## Ti₂PBi (#194), (112̄0) facet, film 7.3 angstroms in thickness
hybrid DFT (HSE06) results
D(E) averaged from about 0.2 eV below to about 0.2 eV above E_F: 0.411 states/eV per atom

## Rh₂ZnGe (#225), (110) facet, film 4.2 angstroms in thickness
HSE12s results
D(E) averaged from about 0.2 eV below to about 0.2 eV above E_F: 0.426 states/eV per atom

## HfTiAg₂ (#99), (110) facet, film 9.4 angstroms in thickness
rev-vdW-DF2 results
D(E) averaged from about 0.2 eV below to about 0.2 eV above E_F: 0.838 states/eV per atom

## scandium monoselenide (#187), (112̄0) facet, film 9.0 angstroms in thickness
r²SCAN+rVV10 results
D(E) averaged from about 0.2 eV below to about 0.2 eV above E_F: 0.445 states/eV per atom

## MgScPt (#62), (001) facet, film 4.1 angstroms in thickness
r²SCAN+SOC results
remark: doubtful
D(E) averaged from about 0.2 eV below to about 0.2 eV above E_F: 0.554 states/eV per atom

## GdPdTl (#189), (101̄0) facet, film 20.0 angstroms in thickness
HISS results
D(E) averaged from about 0.2 eV below to about 0.2 eV above E_F: 0.474 states/eV per atom
spin polarization P close to the Fermi level: -9.22 %
largest atomic spin magnetic moment: 7.200 μB

## Ta₅W₄Al (#123), (110) facet, film 6.9 angstroms in thickness
HSE12s results
remark: doubtful
D(E) averaged from about 0.2 eV below to about 0.2 eV above E_F: 0.731 states/eV per atom

## Zr4N5 (I4/m), (100) surface, 14.4 Å film
DFT (r2SCAN) results
D(E) averaged from about 0.2 eV below to about 0.2 eV above E_F: 0.172 states/eV per atom

## TaNbSn (#107), (100) facet, film 5.3 angstroms in thickness
r²SCAN+SOC results
D(E) averaged from about 0.2 eV below to about 0.2 eV above E_F: 0.880 states/eV per atom

## CoAg₃Cu₂ (#12), (100) facet, film 4.1 angstroms in thickness
hybrid DFT (HSE06) results
D(E) averaged from about 0.2 eV below to about 0.2 eV above E_F: 0.273 states/eV per atom
spin polarization P close to the Fermi level: -4.07 %
largest atomic spin magnetic moment: 1.988 μB

## Rh₂Zn₄GeSi (#187), (112̄0) facet, film 4.1 angstroms in thickness
DFT (PBEsol) results
D(E) averaged from about 0.2 eV below to about 0.2 eV above E_F: 0.645 states/eV per atom

## Ca2Ni2Ge, (100) film, about 9 Å thick (on the ordered crystal's own axes), with Li for the outermost Ca
HSE03 results
D(E) averaged from about 0.2 eV below to about 0.2 eV above E_F: 0.473 states/eV per atom

## HfRhAs (Pnma), (010) surface, 7.8 Å film
AM05 results
D(E) averaged from about 0.2 eV below to about 0.2 eV above E_F: 0.529 states/eV per atom

## V₅Pd₇ (#12), (100) facet, film 4.1 angstroms in thickness
DFT (r2SCAN) results
remark: doubtful: the cells may be in different spin or electronic states, so their differences needn't come from the stated change
D(E) averaged from about 0.2 eV below to about 0.2 eV above E_F: 0.800 states/eV per atom

## SrAl₂H₂ (#164), (112̄0) facet, film 13.5 angstroms in thickness
vdW-DF2 results
D(E) averaged from about 0.2 eV below to about 0.2 eV above E_F: 0.290 states/eV per atom

## Rh₂Pd₃, film with its surfaces parallel to the (0001) planes, around 11 Å thick, {111} surface in the parent cubic setting, substitutional Co on the outermost Rh sites
HISS results
D(E) averaged from about 0.2 eV below to about 0.2 eV above E_F: 0.431 states/eV per atom
spin polarization P close to the Fermi level: -49.23 %
largest atomic spin magnetic moment: 2.384 μB